DFT results

β-Si3N4(0001) with 6.0 OH and 6.0 NH per nm², reaction N-H* + HfCl4 → N-HfCl3* + HCl, 1.50 nm² cell | optB88-vdW//r²SCAN+rVV10 (remark: not checked against measurements; other bonds change too; the slab has a lower form) | ΔE_r for forming the adsorbed products from the non-interacting reactants: 0.11 eV | overall energy change of reaction from isolated reactants to isolated products: 0.56 eV | gaseous product desorption energy: 0.44 eV
amorphous SiO2 film surface with an areal OH density of 4.1/nm², reaction O-H* + Mo(C6H6)2 → O-Mo(C6H6)(C6H6·H)* at a full inhibitor layer of bis(dimethylamino)dimethylsilane (bound by SiMe2(NMe2)2 + H* → SiC4H12N* + C2H7N; 2.1 per nm²), less one molecule per cell,, A = 1.45 nm² per cell | HSE06-D3(BJ)//r²SCAN+rVV10 (remark: not checked against measurements; a spectator ligand has slipped on or left its metal; a structure isn't fully relaxed; one patch of a glass that a learned potential made; the reference layer relaxed to a lower form; the slab has a lower form) | apparent activation energy relative to the separated reactants: 1.37 eV | inhibitor-induced shift in transition-state energy (inhibited minus uninhibited surface, each at its best site): 1.22 eV
Al2O3 on In0.5Ga0.5As(001) with cation termination, O atom (bonded to 2 Al at 1.74 to 1.79 Å and 1 Ga at 1.92 Å; 0.6 Å into the amorphous Al2O3 from the interface) in a stack | HSE06 ΔSCF (remark: atoms' shifts narrowly missed their lab check; one small model of the interface; the alloy is an ordered stand-in) | ΔBE(O 1s) vs. the amorphous Al2O3 interior mean: 0.11 eV
monoclinic HfO2, Hf-site Ni, charge +2, spin 1, about C1 symmetry, nucleus: O with 3 Hf at 2.02 to 2.18 Å, 2.76 Å from the atom with the most spin | r²SCAN on HSE06 geometries (remark: a lower, rearranged state exists) | Voronoi atomic spin population ρ: 0.069 electrons
reduced-density amorphous InGaZnO4 (ρ = 5.53 g cm⁻³), O atom (bonded to 2 In and 3 Zn; to 1 In and 3 Zn without the defect; 3.14 Å from the defect) at interstitial H (charge -1; as H on metal; nearest metals Zn at 1.6 Å, Ga at 2.0 Å, Zn at 3.0 Å, Zn at 3.1 Å and In at 3.2 Å) | LAK on r²SCAN geometries (remark: such values missed their lab check; a learned potential made the glass; usually not the lowest form at this charge) | ¹⁷O NMR quadrupolar coupling parameter C_Q: 3.32 MHz
Ru(0001)-p(2×2)-O (θ = 1/4, hcp sites), O atom (in CO; bonded to C) of reacted COS (split into CO (on Ru) and S (on Ru)), at a coverage of 0.99/nm² | r²SCAN ΔSCF on r²SCAN+rVV10 geometries (remark: not checked against measurements; other products may be lower) | O 1s XPS chemical shift referenced to O bonded to C in the free COS molecule after addition of the adsorbate-free surface's work function: -3.37 eV | O 1s CLS in the initial-state approximation, relative to O bonded to C in gas-phase COS, after addition of the adsorbate-free slab's work function: -0.07 eV | O 1s final-state shift (screening part only) vs. C-bonded O in COS(g), after adding the adsorbate-free surface work function: -3.30 eV
Si(001)-(2×1):H surface (termination intact outside the sites involved), band of the antisymmetric deformation of SiH3 bonded to Si (mixed with the antisymmetric deformation of SiH3 bonded to Ge; 2 modes per cell) at the reacting site after the step Si2H6(g) → SiH3* + SiH3* (at neighbouring atoms of two dimers in one row (bare Si and bare Ge)), in-plane cell area of 2.4 nm² | r²SCAN+rVV10 (remark: the product may have lower forms) | fraction of the band's vibrational character from the assigned motion: 74 %
gas-phase oxidative addition of CH3CH2I to Ni(CO)3 to form Ni(C2H5)I(CO)3 | ωB97M-V//ωB97X-D3(BJ) (remark: this method missed its lab check on activation energies; backside and radical paths weren't searched) | ΔH‡ (298 K, singlet path, vs. separated reactants): 100.5 kJ/mol
decomposition of Mo(CO)6(g) into Mo(s) and 6 CO(g) | CCSD(T) with measured sublimation enthalpies | heat of reaction at 298 K (ΔH): 2.57 eV
bare Cu(111), reaction [C4H9S]* + Hf(MeCp)2Me(OMe) → Me* + [C4H9S]Hf(MeCp)2(OMe)* (Hf(MeCp)2Me(OMe) = methoxo(methyl)bis(methylcyclopentadienyl)hafnium) at a full inhibitor layer of butanethiol (bound by BuSH → C4H9S* + ½ H2; 6.1 per nm²), 1.48 nm² cell, gas at 10 Pa | transition-state theory on r²SCAN+rVV10 (remark: not checked against measurements; a higher saddle may lie on the way; an inhibitor lifts off the surface, over an unknown barrier; from a constrained structure, not a true saddle; includes a rearrangement of the surface; the top may be a constrained point on the way into the layer; with estimated vibrations) | Arrhenius parameter E_a for the rate constant from the adsorbed state at 250 °C: 2.45 eV | log10 of the forward prefactor in s⁻¹ at 250 °C, with the adsorbed state as the initial state: 11.6 | log10 of the first-order rate constant for reaction of the adsorbed species, in s⁻¹, at 250 °C: -12.0 | log10 of the gross forward rate per site in s⁻¹ at 250 °C, not corrected for the reverse reaction: -22.6
polar orthorhombic (Pca21) HfO2 with Ca on 6.25% of the cation sites and Mo on 6.25% of the cation sites, stress-free, one quasi-random Hf28Ca2Mo2O64 cell, uniform polarization reversal with the polar and spacer layers swapping roles | HSE06 on r²SCAN+rVV10 geometries (remark: another path to the same state is lower) | calculated bandgap energy (at the transition state): 3.58 eV
HfO2 with the monoclinic P21/c structure and 18.8% cationic substitution by Sn, σ = 0, single SQS configuration, Hf26Sn6O64 | r²SCAN+rVV10 | average effective coordination number of Sn: 6.3 | mean bond distance of Sn to its bonded neighbours: 2.098 Å | average effective coordination number of Hf: 6.6 | mean bond distance of Hf to its bonded neighbours: 2.123 Å | average effective coordination number of O: 3.4 | mean bond distance of O to its bonded neighbours: 2.121 Å
hexagonal ReB2, orientation-averaged, single crystal, diffuse surface scattering (p = 0) | r²SCAN + SOC + a Boltzmann size-effect model (remark: not checked against measurements; its bulk resistivity comes from a calculation that missed its lab check) | ρ_film (5 nm, 295 K): 23.8 μΩ-cm | ρ_film (10 nm, 295 K): 17.0 μΩ-cm | ρ_film (20 nm, 295 K): 13.3 μΩ-cm | ρ_film (50 nm, 295 K): 11.0 μΩ-cm
chlorine at the coincidence-lattice interface between the (001) faces of Cu and TiN, area per solute 0.83 nm², supercell with 13:9 surface cells, rotation angle 33.7°, in-plane strains in TiN of 1.5% and 1.5% | RPBE (remark: the same calculation in r2SCAN missed its lab check; an idealized interface, with no sites tried inside the TiN; a lower, rearranged form on a fracture surface isn't counted; a lower, rearranged form isn't counted) | Rice-Wang change in work of separation per solute atom, solute on the Cu fracture surface (negative if embrittling): -1.83 eV
RuAl (Pm-3m), Ta migration by the vacancy mechanism, on Al's site, paired with a vacancy of Al, rich limits set by the pure elements or spontaneous vacancies, ignoring other compounds | optB86b-vdW on r²SCAN geometries (remark: the same calculation in r2SCAN missed its lab check; the vacancy wasn't relaxed in its final electronic state; diffusion in real samples may be far faster) | Q with thermal equilibrium vacancies (Ru-rich limit): 6.39 eV | Q with thermal equilibrium vacancies (Al-rich limit): 7.65 eV
GaAs (F-43m) with Mg on 3.12% of the Ga sites (6.9×10²⁰ cm⁻³), periodic array of neutral dopants, at the undoped r2SCAN lattice | DFT-r2SCAN (remark: the same calculation in HSE06 missed its lab check) | SOC-induced change in optical effective mass (undoped host, rigid bands, same hole concentration): 23 %